Simulation summary

| formula | symmetry | method | result |
|---|---|---|---|
| PrAg2Ge2 | I4/mmm | r²SCAN | field gradient Vzz (Ag) -3.25 ×10²¹ V/m²; field gradient's asymmetry (Ag) 0.00; field gradient Vzz (Ge) 5.27 ×10²¹ V/m²; field gradient's asymmetry (Ge) 0.00; quadrupole coupling size (Ge) 25.0 MHz; highest NQR line (Ge) 4.16 MHz |
| SrLaNi₂As₂ | P3̄m1, #164 | r²SCAN | field gradient Vzz (As) -4.77 ×10²¹ V/m²; field gradient's asymmetry (As) 0.00; quadrupole coupling size (As) 35.9 MHz; highest NQR line (As) 17.9 MHz |
| CaGa2SiO6 | C2/c | r²SCAN | field gradient Vzz (Ca) -3.92 ×10²¹ V/m²; field gradient's asymmetry (Ca) 0.83; quadrupole coupling size (Ca) 3.86 MHz; highest NQR line (Ca) 0.767 MHz; field gradient Vzz (Ga) -9.32 ×10²¹ V/m²; field gradient's asymmetry (Ga) 0.71 |
| Ta3V8Al | P3m1 | r²SCAN | field gradient Vzz (Al) 0.04 ×10²¹ V/m² |
| kesterite-type Cu$_2$ZnGeSe$_4$ | - | r²SCAN | field gradient Vzz (Zn) -0.54 ×10²¹ V/m²; field gradient's asymmetry (Zn) 0.00; quadrupole coupling size (Zn) 1.60 MHz; highest NQR line (Zn) 0.480 MHz; field gradient Vzz (Ge) -0.076 ×10²¹ V/m²; field gradient's asymmetry (Ge) 0.00 |
| calcium germanide Ca$_3$Ge$_5$ | No. 189 | r²SCAN | field gradient Vzz (Ca) -0.76 ×10²¹ V/m²; field gradient's asymmetry (Ca) 0.61; quadrupole coupling size (Ca) 0.748 MHz; highest NQR line (Ca) 0.154 MHz |
| intermetallic La$_2$CuAu$_3$Ga$_4$ | No. 115 | r²SCAN | field gradient Vzz (La) 5.91 ×10²¹ V/m²; field gradient's asymmetry (La) 0.07; quadrupole coupling size (La) 29.4 MHz; highest NQR line (La) 6.31 MHz; field gradient Vzz (Cu) -0.38 ×10²¹ V/m²; field gradient's asymmetry (Cu) 0.00 |
| MgCd3O4 | Cmmm | r²SCAN | field gradient Vzz (Mg) 0.41 ×10²¹ V/m²; field gradient's asymmetry (Mg) 0.60; quadrupole coupling size (Mg) 1.96 MHz; highest NQR line (Mg) 0.555 MHz |
| C$_{24}$H$_{12}$Cl$_4$FeO$_{10}$S$_8$ | No. 12 | r2SCAN+rVV10 | field gradient Vzz (Fe) 11.9 ×10²¹ V/m²; field gradient's asymmetry (Fe) 0.52; field gradient Vzz (Cl) 35.8 ×10²¹ V/m²; field gradient's asymmetry (Cl) 0.08; quadrupole coupling size (Cl) 70.7 MHz; highest NQR line (Cl) 35.4 MHz |
| Tl$_2$CuGeBr$_5$ | No. 36 | r2SCAN+rVV10 | field gradient Vzz (Cu) 3.06 ×10²¹ V/m²; field gradient's asymmetry (Cu) 0.01; quadrupole coupling size (Cu) 16.3 MHz; highest NQR line (Cu) 8.13 MHz; field gradient Vzz (Ge) -4.53 ×10²¹ V/m²; field gradient's asymmetry (Ge) 0.18 |
| lithium niobium fluoride Li$_2$NbF$_6$ | No. 162 | r²SCAN | field gradient Vzz (Li) -0.042 ×10²¹ V/m²; field gradient's asymmetry (Li) 0.73; quadrupole coupling size (Li) 0.041 MHz; highest NQR line (Li) 0.022 MHz; field gradient Vzz (Nb) 14.2 ×10²¹ V/m²; field gradient's asymmetry (Nb) 0.09 |
| C$_{10}$H$_{11}$Br$_2$CuNO$_5$S | No. 2 | r2SCAN+rVV10 | field gradient Vzz (N) -3.66 ×10²¹ V/m²; field gradient's asymmetry (N) 0.78; quadrupole coupling size (N) 1.81 MHz; highest NQR line (N) 1.71 MHz; field gradient Vzz (Cu) -9.32 ×10²¹ V/m²; field gradient's asymmetry (Cu) 0.31 |